Simulation summary

compound & symmetry & system & functional & remark & result \\
\hline
Ca4O3F2 & C2/m & S substituting for O (6-fold site), 1 in 9 & MACE-MPA-0 (machine-learned potential) & - & substitutional energy 2.9 eV \\
monoclinic BiSbAs2 & Pm, #6 & Ge on the As site (Ge_As) (next to 2 Bi and 4 Sb), 1/16 substitution & DFT-r2SCAN & - & unit-cell edge length a 4.519 Å; unit-cell parameter b 4.096 Å; lattice constant c 6.121 Å; average bond length at the dopant site (6 nearest neighbors) 3.023 Å; ΔV/V (per-atom volumes) 0.542 % \\
C11b Cr2Al & I4/mmm & V substituting for Cr, 1 in 18 & SCAN+rVV10 & - & mean density of states in a window of roughly ±0.4 eV centred on EF 0.705 states/eV per atom \\
AuCu8 & - & (101) film, about 10 Å thick ({311} on the underlying cubic axes), with Mn for the outermost Cu & DFT-PBEsol & - & net magnetization 0.9 μ_B/atom \\
tetragonal Sc3Au2Cu(110) surface & P4/mmm, #123 & 11.7 Å thin film & rev-vdW-DF2 & - & theoretical electronic band gap 0.0 eV \\
YMn3Al4O12 & Im-3 & - & DFT-HSE06 & not the ground state & formation enthalpy -2.8 eV atom⁻¹ \\
Np & P4/nmm & (100) surface, 11.4 Å film & DFT-r2SCAN & - & vacuum work function 3.5 eV \\
cubic Ir3Rh & Pm-3m, #221 & - & DFT-r2SCAN & - & theoretical electronic band gap 0.0 eV \\